First-principles data

At the DFT (PBEsol) level, tetragonal BaCuZnGa₂ (I4̄m2, #119) (using the BaAuZnGa₂ cell parameters) shows a resistivity times mean free path, ρλ (along c) of 16.57 10⁻¹⁶ Ω m².
According to PET-OMAD-S (machine-learned potential), trigonal Cs₂NaIrCl₆ (P3̄m1, #164) has an elastic constant C44 of 1.92 GPa, a Poisson's ratio (Hill average) of 0.272, a longitudinal speed of sound in a polycrystal of 1.937 km/s, a transverse speed of sound in a polycrystal of 1.084 km/s and an elastic Debye temperature of 116.0 K.
At the r2SCAN+D3(BJ) level, ZrTiGe (P4/nmm) shows a density of states within about 0.4 eV of the Fermi level of 0.760 states/eV per atom.
According to r2SCAN-L, hexagonal Zr₆Si₂Al (P6̄2m, #189) has a theoretical band gap of 0.00 eV.
According to PET-OMat-S (machine-learned potential), tetragonal LaRhGe (P4/nmm, #129) has a formation energy of -0.87 eV per atom.
At the EAM (force field) level, tetragonal PdPt₃ (I4/mmm, #139) shows a lowest optical phonon at the zone centre (negative if imaginary) of 105.9 cm⁻¹.
At the DFT (PBEsol) level, rhombohedral Nb₃Mo₃PtAl (R3, #146) shows an elastic constant C44 of 115.8 GPa, a Poisson's ratio (Hill average) of 0.320, a longitudinal speed of sound in a polycrystal of 5.846 km/s, a transverse speed of sound in a polycrystal of 3.005 km/s and an elastic Debye temperature of 398.0 K.
According to hybrid DFT (HSE06), monoclinic InAl₃BiAs₃ (Pm, #6) has a theoretical band gap of 0.81 eV.